ordered Fe2Rb0.5K0.5Se2 in P4/mmm, no. 123, 1/1 superlattice by PET-OMat-S (machine-learned potential) → Voigt–Reuss–Hill shear modulus 18.28 GPa, VRH-averaged elastic modulus E 42.88 GPa, VRH Poisson's ratio 0.173, polycrystalline longitudinal elastic wave velocity v_l 3.009 km/s, aggregate shear-wave velocity V_S 1.893 km/s, elastic Debye temperature θ_D 222.7 K
AlB2 in P6/mmm, no. 191 by DFT-HSE06 → heat of formation -0.05 eV per atom [measured: formation enthalpy -16 kcal/mol (298 K)]
ordered AlSe0.5S0.5 in Cmme, no. 67, 2/2 superlattice by PET-OMAD-S (machine-learned potential) → volume 18.4 Å^3/atom
ordered CoZnSn0.5Ge0.5 in Cm, no. 8, 2/2 superlattice by DFT-r2SCAN → theoretical E_gap 0.00 eV
MgSbSr in I4/mmm, no. 139 by SOGGA → heat of formation -0.74 eV per atom
LiNi3 in Pm-3m, no. 221 by LAK → net magnetic moment μ 0.41 μB/atom
CrFeNi8 in P4/m, no. 83, 1/1 superlattice by DFT-r2SCAN → volume 10.9 Å^3/atom
Al2LaO6Y in P4/mmm, no. 123, 1/1 superlattice by DFT-PBEsol → B_0 212 GPa